DFT results

1. N dopant at the O site of amorphous Ga-Zn-O with cation ratio Ga:Zn = 5:1, average over sites: HISS (remark: a learned potential made the glass; not checked against measurements, and a related check on crystals missed; the sites that gave a value needn't be typical) reaction energy for filling the oxygen vacancy with ½N2 (charge state +2 → -1, Fermi level at the CBM, negative if favorable) -3.44 eV
2. N dopant at the O site of amorphous Ga-Zn-O with cation ratio Ga:Zn = 1:1, O site, d(Ga–O) = 1.85, 1.86, 1.87 Å in the defect-free cell: DD-PBE0 (remark: a learned potential made the glass; not checked against measurements, and a related check on crystals missed; one site in one model) reaction energy for filling the oxygen vacancy with ½N2 (charge state 0 → -1, Fermi level at the CBM, negative if favorable) -0.76 eV, reaction energy for filling the oxygen vacancy with ½N2 (charge state +2 → -1, Fermi level at the CBM, negative if favorable) -3.66 eV